DFT results

1. MgSc₂Ir, (110) film, film thickness ~9 Å, plane indexed on the ordered lattice, Rh replacing the outermost Ir atoms: optB86b-vdW work function Φ 3.72 eV